Computed values

Hf-Ga compound HfGa in Cmcm | r²SCAN | ΔH$_{f}$ -0.60 eV/atom
Sc$_{2}$H$_{2}$S in P6$_{3}$/mmc | r²SCAN | ΔH$_{f}$ -1.32 eV/atom